PBE predicts that PbSnGe2 (R3m, No. 160) has a lattice constant a of 4.466 Å, a lattice constant c of 21.88 Å, a density of 6.210 g/cm³, a mean distance to the nearest neighbour of 2.713 Å, a shortest distance from Pb to its first shell of neighbours of 2.752 Å and a longest distance from Pb to its first shell of neighbours of 2.779 Å. LDA+U predicts that WTiO5 (I4mm, No. 107) has a volume of 17.2 Å³ per atom. MACE-MPA-0+D3(BJ) (machine-learned potential) gives ScBi3O6 (R3) a lowest optical phonon at the zone centre (negative if imaginary) of 79.10 cm⁻¹. PBEsol predicts that Mo3VN4 (P-3m1, No. 164) (+2% biaxial strain in the (0001) plane) has a volume of 9.8 Å³ per atom. PBE+D3(BJ) predicts that InLiCl4 (R-3m, No. 166) has a mean electron mass of 0.52 electron masses. r2SCAN gives WHfO5 (Pmn21, No. 31) (-1.5% uniaxial strain along [001], other dimensions held) an energy relative to the unstrained cell of 3.268 meV/atom and a uniaxial stress, positive in tension of -4.611 GPa. optB88-vdW predicts that PdPtTi2Si4 (Pm, No. 6) has a theoretical band gap of 0.00 eV. AM05 gives Cd6SSe4Te (P3m1) a theoretical band gap of 0.00 eV.